First-principles data

Crystal & Method & Result \\
\hline
Au(111)/Xe(111) stack & r2SCAN+rVV10 & shortest interatomic distance across the interface 3.61 Å; interface dipole potential step ΔV 0.586 eV \\
Pm-3m HoMg(111) on P-3m1 SrZn2P2(0001) & r2SCAN+rVV10 & shortest interatomic distance across the interface 2.60 Å; interface dipole potential step ΔV -1.45 eV \\
K$_2$Se(111)/trigonal SiO$_2$(10-10) stack & r2SCAN+rVV10 & shortest interatomic distance across the interface 2.31 Å \\
VIr$_3$(110)/MgSe$_2$(110) stack & r2SCAN+rVV10 & shortest interatomic distance across the interface 2.40 Å; interface dipole potential step ΔV -0.492 eV \\
VB$_2$(10-11)/hexagonal ZnS(10-10) [4H polytype] stack & r2SCAN+rVV10 & shortest interatomic distance across the interface 1.92 Å; interface dipole potential step ΔV -0.563 eV \\
cubic SrZrO$_3$(110)/Cu$_2$O(110) stack & r2SCAN+rVV10 & shortest interatomic distance across the interface 1.79 Å \\
Pmmn Ag3Sn(100) on Fd-3m MgRh2O4(111) & r2SCAN+rVV10 & shortest interatomic distance across the interface 2.11 Å; interface dipole potential step ΔV 1.11 eV \\
TiN(100)/cubic C(111) stack & r2SCAN+rVV10 & shortest interatomic distance across the interface 2.23 Å \\